First-principles data

CrYO4F in C2/m
functional: r2SCAN
bulk modulus: 77 GPa

tetragonal CdCu2GeSe4
functional: r2SCAN+rVV10
energy of formation: -0.40 eV per atom

GaCo4Ti3 in R-3m
functional: r2SCAN
energy of formation: -0.47 eV per atom

Pb3SiO8 in P3221, (0001) surface
functional: r2SCAN
surface energy: 0.32 J/m²

PaLuO4 in P4/mmm
functional: TASK
computed excess of the least direct gap over the band gap in TASK: 0.24 eV

MgB4 in Pnma, temperature: 300
functional: HSE06
lattice thermal conductivity in its best direction at 300 K by the Boltzmann equation in HSE06: 17.83 W/(m K)
mean lattice thermal conductivity with one isotope of each element at 300 K by the Boltzmann equation in HSE06: 16.30 W/(m K)
share of the heat-carrying phonons' scattering that is by four-phonon collisions at 300 K by the Boltzmann equation in HSE06: 9.1 %
free path beyond which half of the heat is carried at 300 K by the Boltzmann equation in HSE06: 31.0 nm
lattice thermal conductivity along a at 300 K by the Boltzmann equation in HSE06: 13.16 W/(m K)
lattice thermal conductivity along b at 300 K by the Boltzmann equation in HSE06: 17.83 W/(m K)

VO in Pmmn
functional: Boltzmann equation in r2SCAN+U
share of the lattice thermal conductivity that is tunnelling between modes at 300 K by the Boltzmann equation in r2SCAN+U: 0.17 %
mean width of the phonons, as a share of their frequency, in r2SCAN+U at 300 K: 0.5 %

SnTi3N2 in P63/mmc, (0001) surface
functional: r2SCAN
surface energy: 1.47 J/m²